DFT results

Within PET-OMAD-S (machine-learned potential), Zr2Ga3Al3 (space group P-4m2) is found to have an atomic volume of 16.7 Å3/atom.

Within DFT-PBE, Ti2Si3C5 (space group R3m) (+3% biaxial strain in the (0001) plane) is found to have a lattice parameter a of 3.270 Å, a cell length c of 39.08 Å, a crystal density of 3.305 g/cm3, an average nearest-neighbour interatomic distance of 1.948 Å, a shortest C nearest-neighbour distance of 1.898 Å and a longest C bond length in the first coordination shell of 2.083 Å.

Hf2Ti2CN3 (space group R-3m) was studied in DFT-PBEsol, where its atomic volume equals 10.6 Å3/atom.

Tl4PbTe3 (space group I4/mcm) (+2.25% biaxial strain in the (001) plane) was studied in DFT-r2SCAN, where its perpendicular strain ε_⊥ along the (001) normal equals -1.759 %.

In3Al (space group P4/mmm) was studied in DFT-r2SCAN, where its computed E_gap equals 0.00 eV.

Within PET-OMAD-S (machine-learned potential), HfWS5 (space group I4mm) (at 1 GPa) is found to have an atomic volume of 33.1 Å3/atom.

In experiments on BaSe (Fm-3m), the formation enthalpy is -89 kcal/mol, or -1.93 eV/atom (298.15 K). rock-salt BaSe (space group Fm-3m) was studied in PET-MAD-S 1.6 (machine-learned potential), where its heat of formation equals -2.42 eV per atom.

Cu2GaAlO4 (space group P-3m1) (+3.6% biaxial strain in the (10-10) plane) was studied in DFT-PBEsol, where its atomic volume equals 10.9 Å3/atom.